According to GGA-PBEsol, IrLaSi3 [I4mm] has a formation enthalpy of -0.86 eV/atom. According to r²SCAN+rVV10, Sr3ZnFe2O6 [P4/mmm] has a formation enthalpy of -2.25 eV/atom.